La2Ru5Si4 in Fmmm, no. 69 by GGA-PBEsol -> average DOS within approximately ±0.4 eV of the Fermi level 0.385 states/eV per atom, GH 82.06 GPa, Young's modulus (Voigt–Reuss–Hill average) 210.1 GPa, Voigt-Reuss-Hill Poisson ratio ν_VRH 0.280
NbGaF6 in R-3, no. 148, zirconium atom occupying a niobium lattice site (Zr_Nb), 1 in 4 by GGA-PBEsol -> lattice parameter a 5.953 angstrom, c-axis length 15.11 angstrom, ⟨dNN⟩ (dopant site, 6-fold coordination) 2.016 angstrom, volume change per atom -13.21 %
TiCo in Pnma, no. 62 by HSE -> average DOS within approximately ±0.4 eV of the Fermi level 0.606 states/eV per atom
BaLaTe2 in R-3m, (10-10) surface, 5.4 Å film by r²SCAN -> mean NN distance 3.253 angstrom, separation of the film's two opposite outermost atomic planes 7.732 angstrom, shortest nearest-neighbor distance 3.097 angstrom
CaPd3Ti4O12 in Im-3, no. 204, vanadium atom occupying a titanium lattice site, 1 in 8 by HSE -> calculated largest gap near EF 1.714 eV, calculated gap between the highest occupied and lowest unoccupied levels 1.714 eV, net spin magnetization integrated over the cell 1 μ_B, maximum local spin moment 0.983 μ_B
lanthanum platinum bismuthide in P6_3mc, no. 186, (11-20) face, 7.1 Å film by r²SCAN -> mean NN distance 2.842 angstrom, separation of the film's two opposite outermost atomic planes 5.248 angstrom, shortest nearest-neighbor distance 2.771 angstrom
Ca5Ir3S9O3 in P-62m, no. 189 by vdW-DF-cx -> average DOS within approximately ±0.4 eV of the Fermi level 0.528 states/eV per atom, maximum local spin moment 0.002 μ_B
In3P2Sb in Cm, Cd substituting for In (site 6 of 6), 1 in 18 by DFT-LDA (remark: doubtful: it includes the strain energy of another functional's geometry) -> substitution energy E_sub 0.48 eV
V2Fe3Pt3 in C222, no. 21 by r²SCAN (remark: doubtful) -> calculated energy gap 0.00 eV
CaAu2GaAl in P4/nmm, no. 129, (100) face, 8.6 Å film by r²SCAN -> calculated energy gap 0.00 eV
W2Cr in Cmcm, (001) surface, 4.3 Å film by MACE-MPA-0 (machine-learned potential) -> surface energy γ 2.84 J m-2
RuNiSi in Pnma, no. 62 by MACE-MPA-0 (machine-learned potential) -> GH 105.0 GPa, Young's modulus (Voigt–Reuss–Hill average) 274.4 GPa, highest zone-center phonon frequency of the computed cell 346.8 cm^-1, Voigt-Reuss-Hill Poisson ratio ν_VRH 0.307, polycrystalline longitudinal elastic wave velocity vl 6.577 km/s, polycrystalline transverse sound velocity 3.470 km/s